Calculated properties

Compound & Space group & Case & Functional & Remark & Result \\
\hline
cubic AlP & #216 & (111) coherent twin boundary, a rotation twin & r²SCAN & - & expansion normal to the fault 0.009 Å; step in an electron's potential energy across the fault (going towards the cation face) 0.033 eV \\
amorphous SiO$_2$ surface with an OH density of 4.1 nm⁻² & - & reaction OH* + EtSH → SEt* + H2O (surface group's replacement), 1.45 nm² cell & transition-state theory on r2SCAN+rVV10 & not checked against measurements; one patch of a glass that a learned potential made & log10 of the rate constant of crossing the barrier in s⁻¹ (from the adsorbed state, 300 °C) -3.5; log10 of the rate constant of crossing the barrier in s⁻¹ (from the adsorbed state, 400 °C) -1.3 \\
clean GaN(10$\bar{1}$0) & - & surface N atom (bonded to H and 3 Ga; level with the adsorbate-free surface's top heavy atom) beside reacted EtSH (split into C2H5S (on Ga) and H (on N)), coverage 1.01 per nm² & PBEsol ΔSCF on r2SCAN+rVV10 geometries & its lab check passed, but had no case like this; other products may be lower & core-level N 1s binding energy (from the vacuum level of the adsorbate-free surface, calibrated to one measured line) 402.72 eV; core-level N 1s binding-energy shift (relative to the substrate's own line) 0.64 eV \\
gas-phase reaction Al(iPr-amd)I2 → AlHI2 + CH3CH(CH3)NC(CH3)NC(CH3)CH3 & - & iPr-amd: N,N'-diisopropylacetamidinate & r2SCAN+rVV10//PBE0-D3(BJ) & the same calculation in ωB97M-V missed its lab check on main-group barriers; the saddle lies below the separated products; a bond opens before this saddle, over an unknown barrier & activation enthalpy at 298 K (one step) 172.9 kJ/mol \\
fluorinated α-Al$_2$O$_3$(0001), θ(F) = 15.3 nm⁻² & - & reaction Al* + 3 F* + 3 Si(CH3)3(OCH3)(g) → Al vacancy + Al(OCH3)3(g) + 3 SiF(CH3)3(g) at a top Al atom (originally bonded to 3 O and 3 F), 1.37 nm² cell & rev-vdW-DF2//r2SCAN+rVV10 & r2SCAN+rVV10 missed its lab check on which materials etch & overall reaction energy per atom removed 3.98 eV \\
monoclinic Nb$_7$As$_4$ & #12 & r2SCAN structure, axes b < c < a & PBEsol + Boltzmann transport with a constant mean free path & the same calculation in r2SCAN missed its lab check & apparent carrier density from the size of the mean Hall coefficient at 295 K 6.92 ×10²² cm⁻³; Hall mobility at 295 K per nm of mean free path 0.405 cm²/(V s) \\
wurtzite ZnO & #186 & $\mathrm{N_{i}}$ center & r²SCAN & - & distance from the N atom to its nearest neighbour, O (charge +1) 1.27 Å; distance from the N atom to its nearest neighbour, O (charge 0) 1.37 Å \\
P in place of one Si atom in the top plane of the Si-terminated IrSi(011) surface & - & axes b < a < c & r2SCAN+rVV10 on rescaled rev-vdW-DF2 geometries & the same calculation in rev-vdW-DF2 missed its lab check on pure metals & substitution energy (P taken from gaseous PH3 minus 3/2 H2, Si returned to solid Si) -0.24 eV; segregation energy (from the like site 4.5 Å deep, negative if this site is favored) -0.41 eV \\
gaseous RuH2(PF3)3⁺ & - & doublet, rearranged, cation of: dihydridotris(trifluorophosphine)ruthenium & ωB97X-D3(BJ) & - & shortest Ru-H distance 1.827 Å; shortest Ru-P distance 2.222 Å \\
gaseous Ir(EtCp)2 & - & name: bis(ethylcyclopentadienyl)iridium & ωB97M-V without VV10//ωB97X-D3(BJ) & not checked against measurements & mean static electronic polarizability 28.3 Å³ \\
ion-pair dissociation of gaseous Te(SiH$_3$) into Te⁻ and SiH$_3$⁺ by electron impact & - & - & PBE0-D3(BJ)//ωB97X-D3(BJ) & not checked against measurements & thermochemical threshold energy at 0 K 8.99 eV \\
reaction cyclo[C(C(C)(CH2))CCC(CH2)CHCH]* → cyclo[C(CH2)CCCCHCH]* + CH2CC* on Ru(10-15) & - & - & r2SCAN+rVV10//rev-vdW-DF2 & not checked against measurements & reaction energy (each species adsorbed separately) 0.47 eV \\
4H-SiC & - & ($\mathrm{V_{Si}}$ + $\mathrm{F_{C}}$) complex, on the hexagonal site of C and the quasi-cubic site of Si, net spin 1 μB at charge 0 and 0 μB at charge -1 & DD-r2SCAN & - & transition level above valence band (0/-1) 2.22 eV; transition level below conduction band (0/-1) 1.29 eV \\
bare RuAl(110) & - & surface Ru atom (bonded to 6 Al and 4 Ru, and to Br of the adsorbate; 0.1 Å above the adsorbate-free surface's top heavy atom; one of 5 alike) beside reacted TiBr4 (split into Br3Ti (on Al and Ru) and Br (on Ru)), coverage 1.00 per nm² & r2SCAN+rVV10 & other products may be lower & shortest bond length Ru-Al 2.54 Å; longest bond length Ru-Al 2.67 Å; shortest bond length Ru-Ru 2.93 Å; longest bond length Ru-Ru 3.09 Å; bond length Ru-Br (to the adsorbate) 2.69 Å \\
Ti vacancy on Al-terminated L10 TiAl(100) & - & ideal cut, lowest-energy termination & PBEsol & not checked against measurements; its lowest form is Al vacancy plus Al on Ti's site; uses lower magnetic states in which it wasn't relaxed & effective formation energy (against the bulk, stoichiometric crystal at 300 °C) 1.10 eV \\
Nb at the coincidence interface of Mo(110) with TiN(001) & - & one solute atom per 0.84 nm², matched at 12:10 surface cells, rotated by 26.2°, TiN strained by -1.9% and -4.1% & PBEsol & not checked against measurements; an idealized interface, with no sites tried inside the TiN & segregation energy from a substitutional site in bulk Mo (negative if bound) (most stable site) -0.24 eV \\